{"formula": "reaction Ir(cod)(Cp)* → Ir(Cp)* + cod* on Ir(211) precovered with 7.7 O per nm²", "case": "1.82 nm² cell, cod: 1,5-cyclooctadiene", "xc": "optB88-vdW//rev-vdW-DF2", "remark": "the same calculation in rev-vdW-DF2 missed its lab check on clean surfaces' barriers; any barrier to entering the layer is left out", "transition-state energy relative to the gas-phase reactant [eV]": -0.64}
{"formula": "the reaction Mo(CH2CHCH2)Cp(CO)2* → Mo(CH2CHCH2)(CO)2* + (Cp)* on Mo(321) precovered with 10.8 NH per nm²", "case": "1.67 nm² cell", "xc": "r²SCAN+rVV10//rev-vdW-DF2", "remark": "the same calculation in rev-vdW-DF2 missed its lab check on clean surfaces' barriers; the path may rise further; only an estimate, as no saddle converged", "transition-state energy relative to the gas-phase reactant [eV]": 1.09}
{"formula": "step Ru(acac)3* → Ru(acac)2* + acac* on the (0001) face of ruthenium precovered by 5.7 CO adsorbates per nm²", "case": "1.59 nm² cell, acac: acetylacetonate", "xc": "r²SCAN+rVV10//rev-vdW-DF2", "remark": "the same calculation in rev-vdW-DF2 missed its lab check on clean surfaces' barriers; the path may rise further; any barrier to entering the layer is left out; only an estimate, as no saddle converged", "transition-state energy relative to the gas-phase reactant [eV]": -2.66}
{"formula": "step Rh(acac)3* → Rh(acac)2* + acac* on the (111) face of rhodium precovered by 5.7 CO adsorbates per nm²", "case": "1.57 nm² cell, acac: acetylacetonate", "xc": "optB88-vdW//rev-vdW-DF2", "remark": "the same calculation in rev-vdW-DF2 missed its lab check on clean surfaces' barriers; the saddle has no imaginary mode on a rigid slab; any barrier to entering the layer is left out; DFT didn't follow the whole path", "transition-state energy relative to the gas-phase reactant [eV]": -1.33}